DFT results

Mg5Zr4 [No. 139] by EAM (force field) → bulk modulus B0 81 GPa
Hf3ScGe4Sb4 [No. 107] by r2SCAN → formation energy from the elements -0.53 eV atom⁻¹
Rb2KRhF6 (110) surface [No. 225], t_film = 9.4 Å by PBEsol → ionization potential (IP) 4.48 eV
CaZnPH (11-20) surface [No. 186], t_film = 6.0 Å by r2SCAN → calculated minimum direct band gap 1.666 eV
GaAlAs2 [P-3m1], (11-20) surface, 5.6 Å film by PBEsol (remark: doubtful: the cell's symmetry or starting geometry may have kept it from a lower structure) → surface energy per unit area 0.71 J m-2
Sc2TiNbGe2 (001) surface [No. 115], t_film = 22.0 Å by r2SCAN → nearest-neighbor distance averaged over all atoms 2.782 Å, vertical distance between the film's topmost and bottommost nuclei 19.58 Å, min. internuclear distance 2.760 Å
Zr2Se [No. 194], selenium-site chlorine, substituted fraction x = 1/8 by PBEsol → density of states N(E) averaged over approximately EF ± 0.4 eV 0.659 states/eV per atom
SrCaNI (11-20) surface [No. 166], t_film = 9.6 Å by r2SCAN → ionization potential (IP) 3.32 eV
ZrIrGa5 [P4/mmm], Ge substituting for Ga (12-fold site), 1 in 20 by r2SCAN+SOC → density of states N(E) averaged over approximately EF ± 0.4 eV 0.360 states/eV per atom
KAuC2 [No. 123] by HSE06 → a 4.323 Å, c 5.205 Å, ρ 4.440 g/cc, nearest-neighbor distance averaged over all atoms 1.893 Å, min. internuclear distance 1.235 Å
YSeF [P63/mmc] by HSE06 → a 3.972 Å, c 8.004 Å, ρ 5.676 g/cc, nearest-neighbor distance averaged over all atoms 2.543 Å, min. internuclear distance 2.293 Å
CrFe2Al [No. 216] by PBEsol (remark: doubtful) → density of states N(E) averaged over approximately EF ± 0.4 eV 0.893 states/eV per atom, spin polarization near the Fermi level -19.51 %, maximum site-projected spin moment 2.133 Bohr magnetons
HfTaVC2 (11-20) surface [No. 160], t_film = 9.3 Å by HSE03 → workfunction 3.25 eV
ordered ZnSe0.5S0.25Te0.25 [No. 121] by SevenNet-l3i5 (machine-learned potential) → GH 21.49 GPa, Hill Young's modulus EH 57.36 GPa, stiffness matrix element C11 76.09 GPa, stiffness matrix element C12 49.28 GPa, stiffness matrix element C13 49.24 GPa, stiffness matrix element C33 72.39 GPa
Mg2AgO6I [No. 146], neutral missing silver atom, 40-atom supercell, elemental reference states by MACE-MPA-0 (machine-learned potential) → formation energy E_f 0.07 eV
TiNbCN [No. 12], titanium-site tungsten (next to 5 C and 1 N), substituted fraction x = 1/12 by PBEsol (remark: doubtful) → ΔE_sub 2.38 eV
Co2Pt3 [Fmmm] by r2SCAN → density of states N(E) averaged over approximately EF ± 0.4 eV 0.786 states/eV per atom, spin polarization near the Fermi level -55.81 %, GH 98.25 GPa, Hill Young's modulus EH 258.8 GPa, maximum site-projected spin moment 2.219 Bohr magnetons, ν (Hill average) 0.317
LaScRhSi2 [No. 119] by HSE06 → density of states N(E) averaged over approximately EF ± 0.2 eV 0.394 states/eV per atom
LiH4AsCO3 [No. 14] by rVV10 → directional harmonic mean hole mass ⟨1/mh*⟩⁻¹ 5.036 m_0
Ag2GeS2Te [Cmc21] by PBEsol → formation energy from the elements -0.15 eV atom⁻¹
TiCo4Ge6 (100) surface [No. 121], t_film = 9.1 Å by r2SCAN+rVV10 (remark: doubtful: it includes the strain energy of another functional's geometry) → surface energy per unit area 1.84 J m-2
MoAlCu4 [No. 5] by PET-OMat-S (machine-learned potential) → volume 13.2 Å3/atom
BaPdRhGe2 [No. 119], neutral germanium-on-rhodium antisite defect, 25-atom supercell, elemental reference states by PET-OMAD-S (machine-learned potential) (remark: doubtful: it relaxed to a cell whose proportions differ from the given one's by over 8%) → formation energy E_f 0.84 eV
FeAl [No. 74], neutral missing aluminum atom, supercell size: 36 atoms, chemical potential limit: Fe-rich by SevenNet-l3i5 (machine-learned potential) → formation energy E_f 1.41 eV